First-principles data

two-atom system of uncharged Os and Tl in free space, lowest electronic state found, head-on collision, vs. center-of-mass energy; scalar-relativistic CCSD(T) (remark: not checked against measurements); distance of closest approach (at 300 eV): 1.037 Å